Relaxed structures from a DFT study of an O vacancy near the interface of SiO2 on the polar faces of Al0.25Ga0.75N

They can include metastable forms and reference structures, such as a clean host or a free molecule. Learned potentials proposed many of the starting structures, and made any amorphous part.

A periodic cell (Al40Ga118H12N150O145Si66, charge +2), relaxed in HSE06:
531
Lattice="11.0371 11.4701 0 -11.9201 11.4701 0 0.8757 -0.6175 24.9292" pbc="T T T"
N 1.808 20.299 0.439
N -2.995 7.138 0.539
N 2.315 8.872 0.499
N -3.395 18.59 0.54
N 3.328 5.781 0.639
N 4.505 11.011 0.603
N -6.915 11.06 0.553
N -2.083 4.166 0.704
N 0.184 6.474 0.665
N -6.09 7.932 0.672
N -2.54 15.582 0.688
N -5.694 16.333 0.734
N 2.832 17.185 0.733
N -0.301 17.897 0.704
N 0.991 3.386 0.776
N 5.475 7.926 0.753
N -0.724 9.555 0.848
N -3.731 10.291 0.832
N 7.597 10.284 0.789
N -10.156 11.869 0.795
N 1.439 11.908 0.845
N 9.782 12.547 0.808
N -4.724 13.342 0.842
N 6.705 13.349 0.833
N 5.798 16.386 0.766
N -1.269 21.025 0.808
N -1.554 12.579 0.916
N -7.833 14.148 0.913
N 3.644 14.155 0.928
N 0.568 14.858 0.853
Ga -1.204 7.706 1.235
Ga -7.43 9.296 1.203
Al 0.533 21.525 1.239
Ga 2.763 3.981 1.339
Ga -0.323 4.72 1.319
Ga -3.453 5.412 1.323
Ga 1.92 7.028 1.282
Ga -4.278 8.486 1.288
Ga 4.082 9.252 1.332
Al 1.024 10.091 1.319
Ga -5.171 11.523 1.326
Ga -8.274 12.304 1.253
Ga -0.796 16.152 1.344
Ga -3.903 16.818 1.269
Ga 1.452 18.496 1.271
Ga -1.624 19.153 1.276
Al 0.479 1.635 1.365
Al 5.027 6.139 1.389
Ga 7.249 8.443 1.407
Al -2.028 10.834 1.413
Al 9.359 10.825 1.393
Ga 6.246 11.56 1.375
Ga 3.245 12.334 1.383
Ga -2.933 13.82 1.398
Ga 8.499 13.862 1.381
Ga 2.31 15.453 1.437
Al 4.55 17.66 1.389
Al 0.124 13.126 1.459
Ga -6.049 14.599 1.484
Ga 5.418 14.656 1.476
N 0.55 1.639 3.237
N 1.959 7.012 3.246
N -1.222 7.712 3.207
N -4.35 8.47 3.244
N -7.411 9.221 3.199
N 1.086 9.988 3.213
N -8.255 12.316 3.231
N -3.912 16.899 3.245
N -1.67 19.177 3.228
N 0.605 21.444 3.159
N 2.773 4.004 3.285
N -0.331 4.698 3.255
N -3.469 5.439 3.274
N 4.987 6.205 3.275
N 7.147 8.464 3.305
N 4.092 9.21 3.267
N -2.066 10.783 3.29
N 9.371 10.778 3.256
N -5.189 11.546 3.274
N 6.278 11.552 3.293
N 3.257 12.323 3.314
N 0.162 13.105 3.318
N -2.977 13.855 3.335
N 8.485 13.872 3.312
N -0.78 16.15 3.285
N 4.537 17.686 3.279
N 1.5 18.475 3.25
N -6.045 14.658 3.389
N 5.429 14.678 3.388
N 2.339 15.464 3.362
Ga -10.031 11.797 3.825
Ga -1.183 20.969 3.843
Ga 1 3.426 3.894
Ga -2.104 4.201 3.917
Al 3.237 5.733 3.901
Ga 0.142 6.478 3.876
Ga -2.993 7.224 3.896
Al -6.086 7.989 3.86
Al 5.405 7.957 3.907
Al 2.351 8.75 3.907
Ga -0.732 9.496 3.859
Ga -3.858 10.263 3.895
Ga 7.614 10.27 3.935
Ga -6.954 11.02 3.887
Ga 1.472 11.8 3.909
Ga -1.628 12.578 3.918
Ga 9.829 12.584 3.894
Ga -7.843 14.115 3.901
Ga -2.553 15.654 3.926
Al -5.625 16.418 3.924
Al 5.846 16.444 3.931
Al 2.794 17.219 3.913
Ga -0.296 17.937 3.884
Ga -3.417 18.656 3.924
Al 1.902 20.228 3.861
Ga 4.537 11.018 3.963
Ga -4.744 13.323 3.953
Ga 6.726 13.353 3.962
Ga 3.653 14.138 3.965
Ga 0.561 14.902 3.95
N 0.971 3.437 5.827
N 3.208 5.745 5.797
N 0.167 6.446 5.838
N -2.982 7.241 5.839
N -6.093 8.021 5.767
N 5.388 8.011 5.796
N 2.378 8.729 5.815
N -0.731 9.506 5.801
N -3.889 10.303 5.849
N -10.023 11.808 5.774
N 1.471 11.804 5.84
N -1.63 12.576 5.847
N 9.838 12.575 5.82
N -7.84 14.113 5.842
N -5.623 16.43 5.811
N 5.854 16.435 5.818
N 2.767 17.22 5.809
N -0.28 17.914 5.846
N 1.928 20.206 5.786
N -1.187 20.981 5.784
N -2.058 4.205 5.853
N 7.584 10.304 5.868
N -6.917 11.005 5.852
N 4.567 11 5.901
N -4.759 13.3 5.883
N 6.717 13.305 5.888
N 3.648 14.116 5.892
N 0.532 14.91 5.875
N -2.504 15.672 5.865
N -3.425 18.7 5.855
Ga 0.58 1.62 6.43
Ga 2.754 3.945 6.438
Al -0.316 4.687 6.434
Al 1.907 6.969 6.426
Ga -1.203 7.733 6.448
Al -7.367 9.251 6.43
Ga -2.084 10.776 6.429
Ga 9.397 10.78 6.43
Ga -8.257 12.308 6.443
Ga -2.971 13.856 6.45
Ga 8.512 13.864 6.443
Al 1.464 18.448 6.414
Ga -1.642 19.205 6.448
Ga 0.581 21.498 6.42
Ga -3.423 5.457 6.508
Ga 4.985 6.226 6.515
Ga -4.333 8.503 6.487
Ga 7.151 8.495 6.507
Al 4.114 9.24 6.468
Ga 1.025 10.018 6.458
Al -5.189 11.55 6.463
Al 6.296 11.557 6.492
Ga 3.231 12.315 6.497
Ga 0.137 13.093 6.466
Ga -6.058 14.641 6.476
Ga 5.429 14.656 6.504
Ga 2.315 15.429 6.468
Al -0.763 16.158 6.452
Ga -3.868 16.914 6.521
Ga 4.544 17.715 6.506
N -0.314 4.662 8.314
N 1.915 6.955 8.324
N -7.325 9.223 8.343
N -0.759 16.131 8.33
N 1.472 18.424 8.312
N 0.617 1.579 8.368
N 2.794 3.912 8.373
N -1.229 7.755 8.385
N -4.368 8.476 8.446
N 4.151 9.221 8.372
N 1.037 10.074 8.42
N -2.076 10.767 8.358
N 9.403 10.77 8.354
N -5.189 11.573 8.357
N 6.294 11.575 8.374
N -8.274 12.35 8.402
N 3.209 12.353 8.446
N 0.174 13.05 8.4
N -2.972 13.85 8.364
N 8.511 13.853 8.355
N -6.081 14.688 8.428
N 2.355 15.385 8.4
N -1.673 19.229 8.383
N 0.592 21.553 8.384
N -3.464 5.435 8.455
N 5.038 6.234 8.501
N 7.112 8.476 8.457
N 5.402 14.692 8.451
N -3.909 16.901 8.464
N 4.599 17.708 8.495
Ga 0.099 6.457 8.928
Ga 2.362 8.746 8.935
Ga 9.841 12.57 8.949
Al -7.822 14.139 8.934
Ga -0.342 17.931 8.923
Ga 1.918 20.223 8.893
Ga 1.013 3.386 9.009
Ga -2.082 4.162 9.008
Ga 3.254 5.673 9.042
Ga -0.758 9.525 9.038
Ga -3.853 10.279 8.987
Ga 7.631 10.279 8.998
Ga -6.939 11.028 9.001
Ga 4.547 11.026 9.025
Al -10 11.836 8.977
Al 1.474 11.835 9
Ga -1.645 12.566 8.961
Ga -4.738 13.371 9.02
Ga 6.749 13.375 9.027
Al 3.659 14.149 8.966
Ga 0.572 14.861 9.032
Ga -2.526 15.626 9.017
Ga 2.817 17.154 9.045
Ga -1.191 20.999 9.026
Ga -2.992 7.23 9.094
Al -6.076 8.001 9.146
Al -5.618 16.406 9.143
Al 5.864 16.418 9.146
Ga -3.431 18.695 9.1
Al 5.404 8.001 9.159
N 0.136 6.487 10.842
N 9.845 12.584 10.846
N -7.842 14.17 10.779
N 3.637 14.175 10.816
N -0.305 17.961 10.836
N 1.889 20.163 10.835
N 0.984 3.307 10.946
N -2.056 4.103 10.919
N 2.331 8.691 10.894
N -3.816 10.292 10.899
N 7.668 10.292 10.906
N -9.971 11.843 10.923
N 1.498 11.842 10.938
N -1.643 12.583 10.86
N -2.496 15.57 10.924
N 3.187 5.715 11.029
N -2.966 7.235 11.03
N -0.723 9.567 11.025
N -6.967 11.006 10.993
N 4.516 11.012 11.008
N -4.678 13.378 10.964
N 6.811 13.378 10.962
N 0.545 14.78 10.971
N 2.748 17.194 11.033
N -3.407 18.699 11.035
N -1.155 21.039 11.011
N -6.145 8.068 11.128
N 5.332 8.081 11.129
N -5.611 16.388 11.1
N 5.871 16.397 11.103
Al 1.85 6.941 11.21
Al 1.41 18.422 11.188
Ga 1.08 10.043 11.417
Ga -8.17 12.425 11.391
Ga 3.298 12.419 11.379
Ga 0.653 21.509 11.4
Al 0.532 1.545 11.508
Ga -0.289 4.667 11.502
Ga -2.086 10.838 11.535
Ga 9.404 10.837 11.525
Ga -5.152 11.581 11.518
Ga 6.334 11.589 11.529
Al 0.082 13.018 11.521
Al -2.911 13.836 11.55
Al 8.575 13.834 11.536
Ga -0.732 16.145 11.507
Ga -6.107 14.542 11.609
Ga 5.39 14.551 11.616
Ga 2.734 3.87 11.653
Ga -3.318 5.406 11.679
Ga -1.179 7.726 11.721
Ga -4.275 8.542 11.672
Ga 7.207 8.539 11.677
Al -7.544 9.309 11.674
Al 3.939 9.329 11.716
Ga 2.292 15.357 11.681
Ga -3.761 16.869 11.683
Ga -1.615 19.201 11.715
Ga 4.978 6.222 11.786
Ga 4.533 17.684 11.814
O 0.27 0.969 13.126
O -0.175 12.433 13.137
O -6.771 13.553 13.096
O 4.811 13.572 13.111
H 2.784 3.699 13.171
O -0.032 5.153 13.225
H -0.932 7.86 13.232
O -8.598 9.566 13.15
O 2.914 9.681 13.206
O -2.573 13.625 13.237
O 8.9 13.613 13.223
H 2.348 15.244 13.206
O -0.465 16.658 13.222
H -1.371 19.346 13.224
O -4.959 11.393 13.281
O 6.513 11.36 13.289
O -2.708 5.315 13.38
O -3.903 8.93 13.426
O 7.59 8.912 13.431
O -3.141 16.736 13.378
O 5.072 6.167 13.606
O 9.133 11.053 13.649
O 4.597 17.541 13.641
O -2.356 11.063 13.68
Si -1.577 12.578 13.932
Si 9.902 12.569 13.915
Si -3.932 10.419 14.017
Si 7.567 10.404 14.009
Si -1.316 5.253 14.183
Si -1.747 16.733 14.183
Si -8.321 9.262 14.75
Si -6.608 13.797 14.7
Si 4.929 13.788 14.715
O 3.35 7.7 14.827
Si 3.182 9.288 14.79
O -5.459 14.964 14.819
O 6.094 14.925 14.916
O 3.034 19.177 14.907
Si 4.249 6.367 14.973
O -7.015 10.148 15.001
O 3.122 5.205 15.114
O 4.575 10.018 15.074
Si 3.866 17.805 15.055
O -1.227 3.995 15.191
O -1.246 6.546 15.193
O 3.442 14.18 15.225
O -1.601 15.499 15.211
O -1.743 18.047 15.166
O -8.061 14.19 15.301
O 2.717 16.683 15.337
O -0.779 1.461 15.446
O -1.197 12.952 15.457
O 1.264 3.213 15.597
O -4.44 10.497 15.556
O 7.104 10.515 15.56
O -6.131 12.548 15.6
O 5.333 12.505 15.608
O 0.861 14.692 15.745
Si 2.764 3.791 15.804
O -9.53 9.564 15.791
O 2.078 9.632 15.942
Si 5.57 10.948 15.918
Si -5.969 10.976 15.894
Si 2.397 15.201 15.901
O -4.062 17.078 15.929
Si -0.294 2.946 15.956
O -3.523 5.559 16.018
Si -0.72 14.428 16.002
Si -4.686 15.566 16.108
Si 6.872 15.52 16.202
O 5.178 6.518 16.331
Si -2.87 18.16 16.299
O -6.183 6.483 16.375
Si -2.338 6.665 16.359
O 8.722 8.281 16.539
O -2.631 8.266 16.6
O -3.644 14.5 16.721
O -0.925 21.141 16.662
O -0.351 9.667 16.79
O 7.889 14.434 16.835
Si 0.612 20.862 17.137
O -5.842 15.728 17.241
Si 1.188 9.485 17.296
O 5.722 15.697 17.334
O 2.88 4.059 17.372
Si -1.824 9.4 17.442
Si 9.555 9.404 17.37
O -6.385 10.609 17.403
O -0.647 3.067 17.544
O 5.182 10.617 17.454
O 2.695 15.229 17.475
O -1.172 14.521 17.567
Si 5.727 5.77 17.687
O -2.727 10.73 17.692
O 8.692 10.749 17.693
O -2.33 17.677 17.749
Si -5.671 5.746 17.753
O -1.788 6.203 17.812
O 0.728 19.402 17.885
Si -2.166 2.964 18.131
Si -2.727 14.451 18.061
O 1.393 8.089 18.153
O -9.951 10.522 18.22
O 1.616 10.666 18.355
O 7.047 6.31 18.513
O -4.344 6.276 18.588
O 4.52 5.702 18.747
Si 3.234 4.717 18.772
Si 2.869 16.113 18.792
O 4.125 17.139 18.777
O -2.947 13.082 18.862
Si -3.365 17.262 18.922
O -1.948 20.367 18.858
Si -2.822 5.782 18.986
O -1.43 8.957 18.957
Si -6.391 11.022 18.956
Si 5.153 11.15 18.963
Si -3.308 11.53 19.001
Si 8.212 11.559 19.03
O 8.761 13.064 18.965
O 1.559 17.039 18.977
O -2.641 4.171 19.121
O -7.289 12.365 19.134
O 4.162 12.425 19.11
O -3.207 15.652 19.054
O 2.027 5.682 19.247
Si 1.062 18.551 19.244
O -4.867 11.374 19.29
O 6.634 11.641 19.288
Si 1.633 7.215 19.517
O 3.53 3.441 19.693
Si -10.142 11.118 19.719
O -6.91 9.742 19.831
O 2.18 1.207 19.852
Si 1.422 11.195 19.879
O 3.147 14.974 19.907
O 4.725 9.89 19.956
Si -8.257 13.344 19.998
O 2.242 19.345 20.002
O 1.825 12.744 20.097
Si 3.323 13.394 20.118
Si 10.076 9.814 20.189
O 11.294 10.864 20.176
O -0.219 18.326 20.236
O 2.876 7.931 20.34
Si -1.367 9.899 20.278
O 8.77 10.74 20.316
O -2.61 10.9 20.321
O -2.895 17.965 20.298
O -2.339 6.491 20.353
O -0.069 10.856 20.354
O 0.319 7.09 20.47
Si -8.129 9.152 20.724
O -9.222 10.342 20.798
Si 3.53 9.299 20.855
O 2.396 10.421 20.937
Si -1.587 18.563 21.036
Si -1.136 7.209 21.162
O -1.713 20.158 21.328
O -1.394 8.784 21.428
O 4.184 13.335 21.496
O -7.609 13.425 21.47
O -6.237 11.237 22.16
O -7.834 8.687 22.263
O 5.858 11.312 22.281
O 3.992 9.043 22.542
O -1.656 17.845 22.538
Si -6.838 12.637 22.611
Si 5.112 12.704 22.613
O -1.219 6.522 22.654
O 5.557 4.51 23.117
O -5.342 8.612 23.118
O 2.935 4.943 23.205
O 1.786 7.369 23.157
O 1.14 18.712 23.215
O -1.416 2.123 23.323
O 4.886 15.65 23.266
O -0.428 15.666 23.321
O 1.189 0.616 23.416
O 0.161 4.282 23.35
O -4.152 6.191 23.389
O 9.012 10.916 23.354
O -1.725 13.326 23.392
O -5.694 13.462 23.428
O 6.201 13.583 23.409
O -3.142 15.531 23.383
O 2.302 16.114 23.372
O -4.29 17.961 23.365
O -2.547 4.511 23.502
O 4.921 6.895 23.518
Ga -5.478 10.347 23.509
O -3.715 10.805 23.522
O 1.147 12.363 23.493
O 4.197 18.078 23.548
Si 2.244 19.811 23.537
Ga 1.309 5.646 23.644
O -2.779 8.179 23.632
O 6.852 8.963 23.562
Ga 5.313 10.231 23.578
O 3.847 11.921 23.613
O -8.074 12.185 23.639
Si -2.508 6.537 23.686
O 9.387 8.35 23.685
Si 2.78 8.467 23.673
O -9.582 9.777 23.654
O 1.99 9.885 23.686
O -1.15 10.281 23.676
Ga -4.898 15.146 23.719
Ga 6.619 15.449 23.748
Ga 0.741 16.993 23.674
Si -2.704 18.212 23.712
Si -1.197 3.608 23.837
Si 4.362 5.297 23.768
Si -5.359 7.234 23.829
Ga 10.434 12.052 23.771
Si -1.718 14.871 23.804
Ga -0.624 12.005 23.869
Si 3.736 16.543 23.864
Si 6.41 7.35 23.952
Si 8.457 9.589 23.978
Si -2.632 9.736 23.981
Si -9.419 11.355 23.957
Si 2.318 11.44 24.018
H 1.861 2.778 24.682
H -3.859 12.688 24.749
H 7.502 12.79 24.741
H -0.408 20.399 24.715
H 0.083 9.049 24.76
H -6.802 13.563 24.833
H 4.596 13.606 24.848
H 1.466 14.24 24.759
